DFT results

DFT-r2SCAN gives La11Rh4Ag9 (#65) an average net Bader charge per La atom of 1.32 e, an average net Bader charge per Rh atom of -1.32 e and an average net Bader charge per Ag atom of -1.02 e.
DFT-r2SCAN predicts that NbAu4Zn3 (#123) has an average net Bader charge per Nb atom of 1.13 e, an average net Bader charge per Au atom of -0.72 e and an average net Bader charge per Zn atom of 0.58 e.